MACE-MPA-0 (machine-learned potential) predicts that Cs2TeBr4I2 (space group I4/mmm) has an energy of formation of -1.18 eV per atom.